Simulation summary

MgTi3Ni4 (R-3m) by r²SCAN => elastic constant C33 202.2 GPa, elastic constant C44 55.68 GPa, Poisson's ratio (Hill average) 0.330, longitudinal speed of sound in a polycrystal 5.955 km/s, transverse speed of sound in a polycrystal 3.002 km/s, elastic Debye temperature 421.1 K